Relaxed structures from a DFT study of interstitial C at the 90° Shockley partial in C (Fd-3m)

They can include metastable forms and reference structures, such as a clean host or a free molecule. Learned potentials proposed many of the starting structures, and made any amorphous part.

The defect in the dipole's cell (C577, charge +1, net moment 1 μB), relaxed in r2SCAN:
577
Lattice="12.3639 -12.4029 0.0097 13.8274 12.4029 -0.0127 0 0 10.0687" pbc="T T T"
C 12.927 -10.567 0.018
C 14.339 -10.038 0.018
C 9.925 -8.508 0.011
C 14.278 -8.495 0.013
C 11.371 -7.985 0.012
C 15.7 -7.966 0.008
C 6.928 -6.456 0.009
C 11.344 -6.434 0.01
C 15.683 -6.444 0.006
C 12.799 -5.925 0.009
C 12.815 -4.38 0.009
C 18.57 -3.954 0.001
C 14.278 -3.879 0.006
C 5.402 -3.849 0.004
C 9.897 -3.839 0.006
C 22.803 -2.379 0.001
C 9.959 -2.285 0.009
C 14.345 -2.336 0.006
C 15.815 -1.851 0.001
C 20.002 -1.944 0
C 2.359 -1.815 0.018
C 11.475 -1.788 0.009
C 16.01 -0.312 -0.001
C 24.068 -0.271 -0.001
C 2.197 -0.247 0.036
C 11.628 -0.243 0.02
C 0.708 0.267 0.021
C 4.982 0.316 0.047
C 13.116 0.259 0.01
C 17.755 1.702 0.007
C 13.259 1.805 0.009
C 22.395 1.802 -0.002
C 4.835 1.891 0.007
C 8.999 1.931 0.017
C 19.337 2.207 0.014
C 14.754 2.307 0.008
C 23.827 2.346 -0.001
C 10.432 2.38 0.006
C 19.298 3.805 0.009
C 10.488 3.906 0.003
C 14.825 3.854 0.006
C 11.935 4.399 0.003
C 16.313 4.354 0.007
C 20.778 4.364 0.002
C 11.954 5.933 0.001
C 16.325 5.915 0.004
C 9.078 6.439 -0.002
C 13.401 6.443 0.001
C 17.794 6.437 0.004
C 9.07 7.949 -0.002
C 13.38 7.987 -0.001
C 17.77 8.006 -0.001
C 10.488 8.485 -0.004
C 14.82 8.506 0
C 14.754 10.054 0
C 11.841 10.56 -0.007
C 8.776 0.449 0.174
C 7.275 0.459 0.843
C 6.948 1.945 1.138
C 7.663 -3.812 1.234
C 7.673 -2.231 1.204
C 20.481 0.175 1.189
C 8.329 2.477 1.247
C 5.482 4.455 1.229
C 10.76 -10.575 1.274
C 12.183 -10.046 1.276
C 12.113 -8.501 1.272
C 16.426 -8.473 1.261
C 9.173 -7.997 1.271
C 13.546 -7.983 1.271
C 9.143 -6.434 1.266
C 13.523 -6.443 1.268
C 17.838 -6.444 1.25
C 19.282 -5.958 1.257
C 6.185 -5.939 1.269
C 10.61 -5.916 1.269
C 14.964 -5.935 1.266
C 19.281 -4.46 1.261
C 10.62 -4.36 1.268
C 14.978 -4.407 1.265
C 6.171 -4.347 1.26
C 20.713 -3.959 1.264
C 12.101 -3.858 1.269
C 16.419 -3.922 1.262
C 20.695 -2.452 1.252
C 16.462 -2.401 1.262
C 3.129 -2.323 1.276
C 12.167 -2.313 1.27
C 17.884 -1.971 1.272
C 22.075 -1.874 1.264
C 4.589 -1.762 1.284
C 13.656 -1.812 1.266
C 9.262 -1.738 1.25
C 13.795 -0.268 1.262
C 21.944 -0.306 1.266
C 4.438 -0.2 1.345
C 9.516 -0.188 1.312
C 15.296 0.231 1.252
C 2.893 0.292 1.306
C 10.973 0.284 1.285
C 24.744 0.258 1.261
C 20.158 1.723 1.261
C 11.103 1.834 1.269
C 15.459 1.773 1.258
C 2.715 1.854 1.27
C 12.569 2.331 1.266
C 17.004 2.254 1.257
C 21.614 2.311 1.263
C 4.103 2.401 1.26
C 17.049 3.819 1.26
C 12.64 3.874 1.262
C 21.541 3.862 1.261
C 8.348 3.962 1.254
C 18.548 4.32 1.266
C 9.785 4.431 1.258
C 14.108 4.378 1.261
C 9.798 5.944 1.258
C 14.128 5.925 1.259
C 18.543 5.916 1.262
C 11.233 6.45 1.257
C 15.589 6.437 1.259
C 11.216 7.981 1.255
C 15.566 7.993 1.258
C 12.643 8.501 1.255
C 17.021 8.525 1.258
C 12.582 10.045 1.253
C 13.998 10.571 1.256
C 13.856 12.142 1.259
C 18.108 -0.486 1.372
C 19.529 -0.473 2.055
C 7.371 -0.158 2.317
C 6.208 2.469 2.434
C 12.932 -10.566 2.535
C 14.341 -10.035 2.536
C 9.925 -8.509 2.532
C 14.279 -8.495 2.53
C 11.372 -7.985 2.531
C 15.702 -7.972 2.525
C 6.925 -6.46 2.528
C 11.344 -6.436 2.528
C 15.683 -6.448 2.523
C 8.398 -5.918 2.522
C 12.799 -5.925 2.528
C 17.119 -5.948 2.517
C 12.815 -4.382 2.527
C 17.124 -4.442 2.522
C 8.397 -4.336 2.513
C 18.563 -3.983 2.527
C 14.276 -3.88 2.526
C 5.434 -3.82 2.523
C 9.891 -3.833 2.527
C 18.559 -2.505 2.522
C 22.807 -2.38 2.518
C 9.941 -2.275 2.532
C 14.339 -2.339 2.527
C 5.39 -2.221 2.516
C 19.936 -1.981 2.469
C 15.797 -1.851 2.524
C 2.351 -1.817 2.53
C 11.467 -1.785 2.534
C 7.02 -1.698 2.451
C 15.919 -0.302 2.522
C 24.073 -0.273 2.522
C 2.192 -0.246 2.541
C 11.619 -0.242 2.548
C 17.365 0.151 2.523
C 22.587 0.238 2.515
C 0.716 0.267 2.527
C 13.114 0.26 2.534
C 17.673 1.699 2.52
C 13.259 1.805 2.524
C 22.388 1.8 2.524
C 4.811 1.941 2.526
C 8.968 1.881 2.515
C 19.326 2.168 2.534
C 14.754 2.308 2.518
C 23.827 2.345 2.523
C 10.418 2.357 2.523
C 19.292 3.79 2.53
C 10.479 3.896 2.518
C 14.825 3.855 2.518
C 6.204 3.965 2.47
C 11.931 4.393 2.518
C 16.315 4.355 2.516
C 20.776 4.355 2.522
C 7.633 4.456 2.505
C 11.952 5.93 2.515
C 16.327 5.919 2.516
C 7.637 5.957 2.512
C 13.399 6.441 2.516
C 17.802 6.442 2.516
C 9.076 6.45 2.517
C 9.067 7.965 2.517
C 13.379 7.984 2.514
C 17.78 8.023 2.514
C 10.489 8.487 2.512
C 14.818 8.504 2.515
C 14.751 10.052 2.514
C 11.845 10.56 2.511
C 8.823 0.319 2.554
C 5.031 0.444 2.699
C 19.404 -0.166 3.397
C 6.522 0.453 3.377
C 6.852 1.933 3.67
C 10.761 -10.579 3.794
C 12.184 -10.048 3.795
C 12.114 -8.501 3.791
C 16.425 -8.467 3.788
C 9.17 -8.002 3.791
C 13.548 -7.982 3.789
C 9.14 -6.437 3.784
C 13.524 -6.442 3.787
C 17.843 -6.442 3.772
C 19.285 -5.951 3.781
C 6.182 -5.941 3.784
C 10.608 -5.918 3.786
C 14.967 -5.932 3.784
C 6.17 -4.351 3.779
C 10.619 -4.363 3.785
C 14.982 -4.4 3.785
C 19.285 -4.447 3.787
C 12.101 -3.86 3.785
C 16.429 -3.912 3.783
C 20.708 -3.929 3.783
C 7.658 -3.813 3.77
C 16.476 -2.384 3.787
C 20.692 -2.394 3.793
C 3.12 -2.332 3.782
C 12.168 -2.315 3.788
C 7.665 -2.228 3.752
C 17.918 -1.945 3.788
C 22.082 -1.875 3.768
C 4.558 -1.763 3.78
C 13.653 -1.811 3.785
C 9.223 -1.739 3.81
C 18.026 -0.4 3.772
C 13.787 -0.264 3.789
C 21.954 -0.312 3.765
C 4.289 -0.193 3.842
C 15.263 0.236 3.783
C 2.844 0.286 3.809
C 10.923 0.291 3.819
C 24.762 0.253 3.775
C 11.094 1.835 3.788
C 15.44 1.782 3.779
C 2.712 1.858 3.788
C 12.567 2.329 3.781
C 16.971 2.275 3.774
C 21.615 2.301 3.798
C 4.103 2.417 3.787
C 8.293 2.396 3.757
C 17.035 3.83 3.775
C 8.331 3.925 3.763
C 12.638 3.873 3.777
C 21.533 3.858 3.785
C 18.535 4.33 3.78
C 9.776 4.414 3.772
C 14.107 4.377 3.776
C 5.486 4.452 3.75
C 9.791 5.936 3.772
C 14.127 5.924 3.774
C 18.538 5.918 3.774
C 11.233 6.441 3.771
C 15.588 6.435 3.774
C 11.218 7.97 3.768
C 15.565 7.99 3.772
C 12.646 8.496 3.77
C 17.017 8.52 3.772
C 12.588 10.039 3.769
C 14.005 10.569 3.773
C 13.872 12.141 3.774
C 9.369 -0.192 3.858
C 20.133 1.755 3.87
C 20.519 0.189 4.146
C 6.429 -0.178 4.831
C 14.281 -8.493 5.048
C 11.368 -7.989 5.049
C 15.703 -7.963 5.043
C 6.922 -6.461 5.046
C 11.341 -6.437 5.046
C 15.687 -6.438 5.041
C 8.396 -5.924 5.039
C 12.798 -5.925 5.045
C 17.128 -5.933 5.034
C 12.814 -4.38 5.044
C 17.141 -4.415 5.04
C 8.4 -4.346 5.029
C 14.278 -3.876 5.043
C 18.589 -3.931 5.048
C 5.401 -3.849 5.038
C 9.895 -3.84 5.041
C 22.818 -2.414 5.029
C 5.342 -2.293 5.029
C 9.957 -2.286 5.044
C 14.341 -2.334 5.044
C 11.472 -1.789 5.044
C 15.806 -1.839 5.042
C 6.796 -1.724 4.963
C 15.943 -0.29 5.035
C 24.095 -0.285 5.026
C 17.443 0.193 5.029
C 22.646 0.192 5.009
C 13.107 0.261 5.045
C 17.668 1.74 5.027
C 13.254 1.807 5.042
C 4.836 1.891 5.042
C 14.745 2.313 5.04
C 23.822 2.335 5.046
C 6.21 2.449 4.967
C 10.433 2.38 5.04
C 19.266 3.817 5.047
C 10.488 3.906 5.035
C 14.82 3.857 5.037
C 6.2 3.954 4.998
C 7.633 4.444 5.019
C 11.935 4.399 5.035
C 16.307 4.359 5.037
C 20.76 4.353 5.041
C 7.638 5.947 5.024
C 11.955 5.932 5.033
C 16.322 5.917 5.034
C 9.076 6.446 5.028
C 13.401 6.442 5.033
C 17.792 6.437 5.034
C 9.068 7.961 5.034
C 13.382 7.984 5.031
C 17.769 8.006 5.031
C 10.496 8.471 5.022
C 14.821 8.504 5.033
C 14.756 10.051 5.034
C 11.852 10.547 5.024
C 12.933 -10.567 5.055
C 14.342 -10.037 5.054
C 9.918 -8.518 5.051
C 18.625 -2.401 5.064
C 20.071 -1.921 5.129
C 2.36 -1.816 5.052
C 2.2 -0.248 5.072
C 11.624 -0.242 5.055
C 0.717 0.265 5.058
C 4.982 0.316 5.082
C 22.383 1.768 5.051
C 9 1.931 5.051
C 19.248 2.238 5.07
C 8.777 0.449 5.208
C 20.435 -0.44 5.514
C 7.275 0.458 5.877
C 7.673 -2.231 6.239
C 21.909 -0.445 6.162
C 6.949 1.944 6.172
C 10.76 -10.583 6.309
C 12.183 -10.049 6.31
C 12.113 -8.503 6.307
C 16.427 -8.472 6.295
C 9.154 -8.021 6.305
C 13.547 -7.982 6.305
C 9.131 -6.446 6.3
C 13.525 -6.441 6.302
C 17.841 -6.444 6.285
C 19.283 -5.961 6.291
C 6.181 -5.937 6.303
C 10.604 -5.923 6.303
C 14.968 -5.928 6.3
C 19.287 -4.464 6.299
C 10.616 -4.363 6.303
C 14.985 -4.395 6.299
C 6.17 -4.346 6.294
C 20.718 -3.973 6.324
C 12.099 -3.86 6.304
C 16.435 -3.9 6.297
C 7.662 -3.812 6.269
C 16.488 -2.364 6.297
C 3.129 -2.324 6.311
C 12.165 -2.313 6.306
C 17.934 -1.889 6.3
C 22.118 -1.946 6.296
C 4.589 -1.763 6.319
C 13.651 -1.809 6.303
C 9.262 -1.738 6.285
C 13.783 -0.263 6.303
C 18.058 -0.328 6.276
C 9.516 -0.188 6.348
C 15.267 0.239 6.296
C 24.748 0.248 6.292
C 2.895 0.291 6.342
C 10.973 0.285 6.321
C 11.104 1.835 6.305
C 15.441 1.784 6.299
C 2.717 1.854 6.305
C 21.548 2.224 6.305
C 12.569 2.332 6.303
C 16.97 2.281 6.302
C 4.104 2.401 6.294
C 8.329 2.476 6.281
C 17.032 3.836 6.299
C 21.499 3.823 6.296
C 12.639 3.874 6.297
C 8.349 3.961 6.288
C 18.529 4.343 6.306
C 9.786 4.43 6.29
C 14.107 4.379 6.297
C 5.483 4.455 6.263
C 9.799 5.942 6.291
C 14.127 5.925 6.295
C 18.535 5.924 6.296
C 11.236 6.445 6.291
C 15.588 6.437 6.295
C 11.221 7.972 6.29
C 15.566 7.992 6.293
C 12.646 8.495 6.29
C 17.021 8.524 6.293
C 12.588 10.035 6.287
C 14.001 10.567 6.291
C 13.859 12.138 6.295
C 20.719 -2.484 6.352
C 4.438 -0.201 6.38
C 19.894 1.703 6.359
C 19.515 0.16 6.476
C 7.371 -0.158 7.352
C 17.12 -5.946 7.548
C 8.396 -4.336 7.546
C 18.567 -3.974 7.548
C 7.02 -1.697 7.486
C 24.045 -0.288 7.527
C 17.394 0.181 7.528
C 22.524 0.204 7.496
C 22.357 1.769 7.536
C 23.811 2.329 7.545
C 6.208 2.468 7.468
C 6.204 3.963 7.504
C 7.634 4.452 7.538
C 7.638 5.95 7.546
C 14.751 10.05 7.55
C 11.848 10.55 7.544
C 12.931 -10.567 7.569
C 14.341 -10.036 7.57
C 9.914 -8.521 7.561
C 14.28 -8.496 7.563
C 11.366 -7.991 7.562
C 15.702 -7.972 7.558
C 6.922 -6.46 7.56
C 11.341 -6.439 7.561
C 15.685 -6.447 7.556
C 8.394 -5.92 7.555
C 12.798 -5.926 7.56
C 12.815 -4.381 7.56
C 17.129 -4.437 7.551
C 14.278 -3.877 7.558
C 5.433 -3.819 7.558
C 9.89 -3.834 7.561
C 18.581 -2.491 7.552
C 22.822 -2.402 7.56
C 9.941 -2.275 7.567
C 14.343 -2.335 7.557
C 5.39 -2.221 7.55
C 19.966 -1.96 7.619
C 2.351 -1.818 7.565
C 11.467 -1.785 7.569
C 15.804 -1.84 7.554
C 15.936 -0.29 7.552
C 2.19 -0.248 7.577
C 11.62 -0.241 7.587
C 0.711 0.265 7.563
C 8.823 0.32 7.589
C 13.117 0.262 7.576
C 17.661 1.734 7.578
C 13.26 1.807 7.565
C 4.811 1.94 7.56
C 8.968 1.88 7.55
C 19.254 2.246 7.6
C 14.754 2.31 7.564
C 10.418 2.357 7.558
C 19.267 3.819 7.577
C 10.48 3.895 7.553
C 14.824 3.857 7.559
C 11.932 4.393 7.555
C 16.311 4.358 7.56
C 20.762 4.354 7.556
C 11.952 5.929 7.552
C 16.325 5.921 7.556
C 9.081 6.436 7.553
C 13.4 6.44 7.553
C 17.799 6.446 7.555
C 9.076 7.939 7.56
C 13.379 7.983 7.55
C 17.779 8.024 7.55
C 10.496 8.472 7.554
C 14.818 8.503 7.551
C 5.031 0.443 7.733
C 19.645 -0.47 7.845
C 6.522 0.453 8.411
C 18.145 -0.469 8.648
C 6.851 1.932 8.704
C 10.751 -10.581 8.819
C 12.179 -10.051 8.823
C 12.111 -8.504 8.822
C 16.424 -8.469 8.821
C 9.168 -8 8.818
C 13.546 -7.984 8.821
C 9.141 -6.437 8.815
C 13.523 -6.443 8.819
C 17.84 -6.446 8.803
C 19.282 -5.957 8.811
C 6.183 -5.938 8.819
C 10.609 -5.918 8.818
C 14.965 -5.934 8.815
C 19.282 -4.459 8.813
C 10.62 -4.362 8.817
C 14.981 -4.404 8.815
C 6.171 -4.35 8.814
C 20.716 -3.964 8.822
C 12.102 -3.859 8.818
C 16.424 -3.915 8.809
C 7.658 -3.812 8.804
C 20.695 -2.463 8.827
C 16.474 -2.39 8.807
C 3.119 -2.332 8.817
C 12.171 -2.314 8.821
C 7.666 -2.228 8.787
C 17.905 -1.951 8.788
C 22.074 -1.882 8.806
C 4.557 -1.764 8.814
C 13.658 -1.811 8.819
C 9.223 -1.738 8.845
C 13.805 -0.266 8.829
C 21.939 -0.31 8.778
C 15.303 0.234 8.825
C 20.478 0.18 8.829
C 2.843 0.285 8.844
C 24.728 0.254 8.802
C 20.141 1.733 8.83
C 11.095 1.835 8.824
C 15.457 1.778 8.828
C 2.71 1.857 8.822
C 12.568 2.329 8.819
C 16.988 2.265 8.831
C 21.601 2.305 8.809
C 4.102 2.416 8.821
C 8.293 2.395 8.792
C 17.042 3.828 8.825
C 8.331 3.924 8.798
C 12.639 3.873 8.815
C 21.536 3.859 8.809
C 18.537 4.342 8.826
C 5.484 4.45 8.783
C 9.777 4.41 8.809
C 14.107 4.377 8.815
C 9.794 5.929 8.81
C 14.127 5.924 8.812
C 18.538 5.923 8.817
C 11.233 6.441 8.811
C 15.588 6.436 8.813
C 11.219 7.972 8.81
C 15.564 7.99 8.81
C 12.645 8.498 8.809
C 17.016 8.52 8.808
C 12.585 10.043 8.807
C 14.001 10.57 8.809
C 13.856 12.14 8.805
C 4.288 -0.194 8.876
C 9.369 -0.192 8.894
C 10.923 0.291 8.855
C 6.429 -0.178 9.866
C 6.796 -1.724 9.998
C 20.078 -0.457 10.038
C 6.209 2.449 10.001
C 6.199 3.954 10.033
C 8.401 -5.919 10.072
C 17.121 -5.942 10.065
C 17.129 -4.432 10.068
C 8.402 -4.344 10.062
C 18.58 -2.45 10.067
C 5.342 -2.293 10.063
C 17.634 0.153 10.056
C 22.603 0.234 10.056
C 7.632 4.444 10.053
C 7.637 5.946 10.058
